bare Cu(100), surface Cu atom (bonded to 8 Cu, and to O of the adsorbate; 0.1 Å above the adsorbate-free surface's top heavy atom; one of 4 alike) beside adsorbed atomic O, coverage 0.99 per nm² | r2SCAN on r2SCAN+rVV10 geometries | ground-state partial charge on Cu from Bader analysis: 0.23 e | q_Bader(Cu) with the core hole (hole charge included): 0.69 e
the aqueous equilibrium [Cu(NH2OH)2]⁺ + NH2OH ⇌ [Cu(NH2OH)3]⁺, ligand, in any protonation state: hydroxylamine | r2SCAN-D4/SMD//B3LYP-D4 with 12 explicit outer waters (remark: the same calculation in ωB97M-V/SMD missed its lab check; the method's mean absolute error on like measurements is 2.9 log units; a species may have a lower form) | common logarithm of the equilibrium binding constant at 25 °C: 0.3
the product complex of the gas-phase ligand exchange MoF5 + TiCl4 → MoClF4 + TiCl3F, doublet | ωB97M-V//ωB97X-D3(BJ) (remark: not checked against measurements) | 298 K enthalpy referenced to the isolated reactants: -58.6 kJ/mol
polar orthorhombic (Pca21) HfO2 with Sc on 12.5% of the cation sites and compensating vacancies on 3.12% of the O sites, (111) film at -2% biaxial strain, one quasi-random Hf28Sc4O62 cell, uniform polarization reversal with the polar and spacer layers swapping roles | DFT-PBEsol (remark: the same calculation in r2SCAN+rVV10 missed its lab check; real films switch at far lower fields) | Ec (intrinsic, max. path slope, forward): 11.0 MV/cm | homogeneous-switching coercive field from the path's steepest slope, backward: 6.9 MV/cm
amorphous GaZnO_x (Ga/Zn = 1/1), O atom (bonded to 3 Ga; 2.92 Å from the defect) at interstitial H (charge -1; as a hydroxyl; nearest metals Zn at 2.4 Å, Ga at 2.5 Å, Ga at 2.6 Å, Zn at 2.6 Å and Ga at 2.9 Å) | DFT-r2SCAN (remark: not checked against measurements; a learned potential made the glass; metals trap two of the electrons; without the cell's charged background, about 0.2 eV higher per unit of positive charge; with the core hole its sign may differ) | initial-state O 1s core-level shift (CLS) from the mean O binding energy in the defect-free film: -0.02 eV | initial-state ΔBE(O 1s) vs. the same atom without the defect: -0.16 eV
h-BN [P63/mmc], N on B's site, at the measured lattice, charge +1, spin 1/2, about D3h symmetry, nucleus: B with 3 N at 1.44 to 1.46 Å, 5.0 Å from the atom with the most spin, mean of 6 alike | DFT-HSE06 (remark: in a test radical the isotropic part was over 25% off the all-electron value) | smallest-magnitude ¹¹B A-tensor principal component: -0.05 MHz | intermediate-magnitude principal value of the ¹¹B hyperfine tensor: -0.55 MHz | ¹¹B principal hyperfine component Azz (largest in magnitude): -0.64 MHz | core spin-polarisation contribution to the ¹¹B Fermi contact term: 0.04 MHz
the transition state of the gas-phase silylation Ni(CH2CHCH2)Cp + Si2Cl6 → Ni(SiCl3)Cp + SiCl3CH2CHCH2, singlet path, step 2 of 2 | ωB97X-D3(BJ) | imaginary frequency ν‡ (absolute value): 114 1/cm | r_Ni–Si (extra reactant–reactant bond): 2.43 Å | bond order (Mayer) of the additional Ni···Si bonding interaction between the reactants: 0.40 | r_C–Si (extra reactant–reactant bond): 2.90 Å | bond order (Mayer) of the additional C···Si bonding interaction between the reactants: 0.13 | overall charge on the first reactant's atoms by Hirshfeld (stockholder) partitioning: 0.13 e
the reaction H2O2* → 2 OH* on Rh(111) precovered with 1.9 (MeCp) per nm², 1.57 nm² cell | rev-vdW-DF2 (remark: this method missed its lab check on clean surfaces' barriers; any barrier to entering the layer is left out) | apparent activation energy relative to the gas-phase reactant: -0.67 eV
CH3CCHC(CH2)O(ads) → CH2CCHC(CH2)O(ads) + H(ads) on NiSi(010) (Ni/Si termination, b < a < c) | rev-vdW-DF2 | d(C–H) at the transition state for the bond being cleaved: 1.74 Å | ν_imag of the transition state (magnitude, slab frozen): 772 1/cm | q_Bader(ads) at the TS: -2.10 e | zero-point vibrational energy correction to the forward reaction barrier: -0.15 eV
model of the nitrided SiO2–4H-SiC(11-20) interface, interstitial H (charge +1; at the interface; nearest its centre are H at 0.0 Å, N at 1.0 Å and O at 2.3 Å) in a stack | PBEsol on HSE06 geometries (remark: atoms' shifts narrowly missed their lab check; one small model of the interface) | defect-induced initial-state ΔEB(O 1s) for one atom at a distance of 3.0 Å from the defect center: 0.68 eV | defect-induced initial-state ΔEB(C 1s) for one atom at a distance of 3.1 Å from the defect center: 0.55 eV | defect-induced initial-state ΔEB(Si 2p) for one atom at a distance of 3.1 Å from the defect center: 0.55 eV | defect-induced initial-state ΔEB(N 1s) for one atom at a distance of 3.2 Å from the defect center: 0.60 eV | defect-induced initial-state ΔEB(C 1s) for one atom at a distance of 3.2 Å from the defect center: 0.58 eV | mean initial-state Si 2p core-electron binding energy shift (ΔCEBE) induced by the defect on 2 atoms lying 3.4 Å from its centre: 0.46 eV
rutile SnO2 [P4_2/mnm, tetragonal], cobalt dopant on a tin site, charge +1, spin 1, about C2v symmetry, nucleus: O with 1 Co at 1.91 Å and 2 Sn at 2.09 to 2.11 Å, 1.91 Å from the atom with the most spin, mean of 4 alike | r2SCAN on HSE06 geometries (remark: the ground state is unsure; in a test radical the isotropic part was over 25% off the all-electron value) | ¹⁷O Fermi contact term: -5.02 MHz | ¹⁷O anisotropic hfi parameter (A∥ − a)/2: -8.80 MHz
insertion reaction HfF4 + GeH2 → Hf(GeH2F)F3 in the gas phase | PW6B95-D3(BJ)//ωB97X-D3(BJ) (remark: the same calculation in ωB97M-V missed its lab check on transition metals' reaction enthalpies; the bond is only partly broken in the product) | enthalpy of reaction at 298 K: -59.4 kJ/mol
cubic diamond (C), substitutional gold, charge +2, spin 1/2, about C3v symmetry, nucleus: C with 3 C at 1.48 to 1.51 Å and 1 Au at 1.90 Å, 3.16 Å from the atom with the most spin, mean of 3 alike | DFT-HSE06 | ¹³C isotropic hyperfine parameter a_iso: 3.39 MHz | b(¹³C) (where A∥ = a + 2b): 5.22 MHz | spin-up minus spin-down electron count in the atom's Voronoi cell: 0.041 electrons | s-orbital spin population in the atom's PAW sphere: 0.001 electrons | net p-electron spin within the atom's projector augmented-wave sphere: 0.023 electrons
the aqueous conversion of [Ti(C2H3O2)(H2O)5]²⁺ (pentagonal bipyramidal, doublet, ligand bound by 2 carboxyl O) to [Ti(C2H4O2)(OH)(H2O)4]²⁺ (octahedral, doublet, ligand bound by 1 carboxyl O, protonated at carboxyl O), balanced by liquid water; ligand, in any protonation state: acetate | ωB97M-V/SMD//B3LYP-D4 with no outer waters (remark: not checked against measurements) | standard free energy change ΔG° at 25 °C: 17.1 kJ/mol
gaseous Ga(NH2)(NHtBu)2, name: amidobis(tert-butylamido)gallium | ωB97X-D3(BJ) | Hirshfeld partial charge on gallium: 0.54 e | net Hirshfeld charge on the amido (NH2) group: -0.20 e | Hirshfeld charge on each tert-butylamido ligand: -0.17 e
clean Ti(0001), ordered monolayer of the phosphonic acid C12H27O3P (R-PO(OH)2 → RPO3H* + ½ H2, R = dodecyl), 4.49 molecules per nm², 1 per cell | r2SCAN+rVV10 on rev-vdW-DF2 geometries (remark: this kind of calculation missed its lab check; r2SCAN+rVV10's magnetism here may be an artefact; such changes were mostly too negative; without spin, though the layer may be magnetic) | ΔΦ: -2.40 eV
HfZrO4 [Pc, monoclinic], strontium dopant on a hafnium site next to a strontium dopant on a hafnium site, polar orthorhombic phase, Hf and Zr in alternate (001) planes, charge -1, spin 1/2, about C1 symmetry, nucleus: Hf with 7 O at 2.04 to 2.28 Å, 3.11 Å from the atom with the most spin | DD-PBE0 on HSE06 geometries (remark: this charge is never the stable one; the isotropic part lacks core polarization) | isotropic hyperfine coupling constant of ¹⁷⁷Hf: -5.12 MHz | axial part (A∥ − A_iso)/2 of the ¹⁷⁷Hf hyperfine tensor: -0.25 MHz
amorphous oxide with a metal composition of In:Ga:Zn = 5:1:6, In atom (bonded to 4 O; to 5 O without the defect; 2.31 Å from the defect) at an O vacancy (charge +2; the missing O was bonded to 2 In and 2 Zn; nearest metals Zn at 2.1 Å, In at 2.2 Å, In at 2.3 Å, Zn at 2.4 Å and Zn at 3.2 Å) | DFT-r2SCAN (remark: not checked against measurements; a learned potential made the glass; without the cell's charged background, about 0.2 eV higher per unit of positive charge; with the core hole its sign may differ) | initial-state In 1s core-level shift (CLS) from the mean In binding energy in the defect-free film: 0.47 eV | initial-state ΔBE(In 1s) vs. the same atom without the defect: 0.53 eV
amorphous oxide with a metal composition of In:Ga:Zn = 1:1:2, O atom (bonded to 2 In, 1 Ga and 1 Zn; 3.03 Å from the defect) at an O vacancy holding two H (charge +2; as one H on metal and a hydroxyl; the missing O was bonded to 1 In, 1 Ga and 2 Zn; nearest metals Zn at 2.0 Å, Zn at 2.0 Å, In at 2.2 Å, Ga at 2.4 Å and Zn at 3.4 Å) | DFT-r2SCAN (remark: not checked against measurements; a learned potential made the glass; without the cell's charged background, about 0.2 eV higher per unit of positive charge; with the core hole its sign may differ) | initial-state O 1s core-level shift (CLS) from the mean O binding energy in the defect-free film: 0.67 eV | initial-state ΔBE(O 1s) vs. the same atom without the defect: 0.23 eV
reaction Me-amd* + HI* → HMe-amd* + I* on Co(0001), HMe-amd: N,N'-dimethylacetamidine, Me-amd: N,N'-dimethylacetamidinate | RPBE//rev-vdW-DF2 (remark: not checked against measurements) | ΔE of reaction with adsorbates at infinite separation: -1.44 eV
ScAl7N8 [Cm, monoclinic], bromine dopant on a nitrogen site, an ordered alloy, on the 2a site with 4 Al neighbours at a mean 1.94 Å | DFT-HSE06 (remark: a charge may not be stable) | lowest stable net charge: -1 e
Zr4Al3 [P6/mmm], C at a vacancy of Al near Al on Zr's site, replacing one 2d Zr atom | RPBE (remark: not checked against measurements) | relative formation energy of C (most stable site = 0) under extreme Zr-rich conditions, at which a native defect forms at no energy cost: 3.15 eV | relative formation energy of C (most stable site = 0) under extreme Al-rich conditions, at which a native defect forms at no energy cost: 1.96 eV | E_f − E_f,min for C sites at mid-range chemical potentials: 2.55 eV
monoclinic ZrO2 [P21/c], Ge on Zr's site next to Mg on Zr's site, charge -1, spin 1/2, about C1 symmetry, nucleus: O with 3 Zr at 2.12 to 2.16 Å and 1 O at 2.14 Å, 2.14 Å from the atom with the most spin | DFT-HSE06 (remark: this charge is never the stable one) | net p-electron spin within the atom's projector augmented-wave sphere: 0.344 electrons
beta-Si3N4 [P6_3/m, hexagonal], germanium dopant on a silicon site next to a phosphorus dopant on a silicon site, in its lowest form at each charge | DFT-HSE06 (remark: not checked against measurements) | lowest eigenvalue of the elastic dipole tensor in charge state +1, with the Fermi level at the VBM (positive for lattice expansion): 0.2 eV | P2 (principal elastic dipole components ordered P1 ≤ P2 ≤ P3, positive = expansive), q = +1, EF = E_VBM: 1.4 eV | P_max(q = +1, EF = E_VBM), largest eigenvalue of the elastic dipole tensor (positive = expansion): 2.9 eV